DFT results

Q: What does HSE06 give for Hf7TiMo6 (space group Pm) (remark: doubtful: it includes the strain energy of another functional's geometry)?
A: The energy of mixing from Ti4Mo3 and Hf4Mo3 in the R-3m structure is 4.394 meV/atom.